First-principles data

compound & case & functional & remark & result \\
\hline
supported Pd_6 cluster on the θ-TaN(0001) surface with a complete NH layer in the next N positions & lowest form found, unreacted with the surface & r²SCAN+rVV10 & this method missed its lab check; a larger cell may hold a lower, longer shape; the program warned about an electronic state; the slab's magnetism may be an artefact; an idealized termination & average adatom–adatom binding energy per atom of the cluster, isolated-adatom reference (positive = attractive) 1.20 eV; E_detach (one atom to an isolated adatom) 1.67 eV; cluster binding energy per atom with respect to atoms in vacuum (> 0 if bound) 2.57 eV; splitting energy into 3-atom + 3-atom adsorbed clusters 3.05 eV \\
α-quartz SiO2(0001) (9.7 geminal silanols nm⁻²) & band of the O-H stretch of hydrogen-bonded OH bonded to Si (3 modes per cell) at the reacting site after the step O-H* + HfCl4 → O-HfCl3* + HCl, 1.4 nm² cell & DFT-PBEsol & not checked against measurements; the product may have lower forms; rough, from few k-points & sum of the two in-plane components of the infrared intensity per cell 7500 km/mol \\
rhombohedral Sb2Te3 & interstitial Pt atom & DD-RSH-CAM & - & r_min(Pt–Te), charge state q = 0 2.55 Å \\
RuO2/o-Hf0.5Zr0.5O2/RuO2 stack in short circuit ((001)-oriented Pca2_1 film, O-terminated (100) electrodes) & 8 cation planes thick, ordered alloy, rutile RuO2 strained to fit the film, abrupt single-domain model, polarization counted from cubic fluorite, with 1/2 H added for each outermost cation at its top interface & spin-polarized r²SCAN+rVV10 on geometries relaxed without spin & not checked against measurements; an electrode reconstructed; an energy is sensitive to spin & energy difference between polarization states (up minus down) 0.37 J/m2 \\
a-Ga-Zn-O (cation ratio Ga:Zn = 1:1) & O atom (of a hydroxyl; neighbours Ga at 1.83 Å (which has 4 O), Zn at 2.00 Å (4 O); H at 1.035 Å; 1.04 Å from the defect) at interstitial H (charge +1; as a hydroxyl; nearest metals Ga at 2.3 Å, Zn at 2.3 Å, Ga at 2.4 Å, Ga at 2.6 Å and Zn at 2.8 Å), 1 eV broadening, energy scale calibrated to ZnO's measured peak & r²SCAN with a full core hole & such values missed their lab check; a learned potential made the glass & rising-edge energy at 0.25 Mb in the O K-edge absorption spectrum 533.53 eV; center of mass of the O K-edge XAS spectrum between 528 and 548 eV 539.70 eV; X-ray absorption peak energy Ep (O K edge, 1st of 2 peaks) 537.2 eV; position of the 2nd of 2 oxygen K-edge absorption peaks 540.3 eV \\
aqueous Ge(OH)3-OGe(OH)3 + OH⁻ reaction (Ge–O cleavage, GeO2 cluster model) & 4 further explicit waters, etchant at 1 mol/L, associative path & ωB97M-V/SMD//B3LYP-D4 & this method missed its lab check & relative Gibbs energy of the pre-reactive complex (25 °C, separated reactants as zero) -25.1 kJ/mol; Gibbs energy of activation for TS1 measured from the separated reactants (Ge-O formation and H transfer, 25 °C) -13.6 kJ/mol; relative Gibbs energy of the intermediate adduct (25 °C, separated reactants taken as zero) -36.7 kJ/mol; G_rel(TS2) at 25 °C (Ge–O bond rupture, isolated reactants = 0) -1.3 kJ/mol; Gibbs free energy of the product complex relative to the separated reactants at 25 °C -24.9 kJ/mol \\
shorted MIM capacitor with a wurtzite Al0.86B0.14N(0001) dielectric and Rh(111) electrodes & 8 cation planes thick, ordered alloy with zigzag chains of the rarer cation, fcc Rh strained to fit the film, abrupt single-domain model & RPBE on r²SCAN+rVV10 geometries & not checked against measurements & out-of-plane electric field E_film (negative if opposed to the polarization P) -4.8 MV/cm \\
insertion reaction GeH4 + SiHCl → GeH3SiH2Cl in the gas phase & - & ωB97M-V//ωB97X-D3(BJ) & this method missed its lab check on activation energies; a lower saddle may exist & enthalpy of the singlet transition state relative to the separated reactants at 298 K 15.8 kJ/mol \\